rutile GeO2 (P42/mnm), Ga on Ge's site next to Ga on Ge's site; hybrid DFT (HSE06); pairing energy (Ga(Ge)× + Ga(Ge)× -> (Ga(Ge)-Ga(Ge))×, energy released on pairing) 0.24 eV; pairing energy (Ga(Ge)′ + Ga(Ge)× -> (Ga(Ge)-Ga(Ge))′, energy released on pairing) 0.18 eV; pairing energy (Ga(Ge)′ + Ga(Ge)′ -> (Ga(Ge)-Ga(Ge))′′, energy released on pairing) -0.37 eV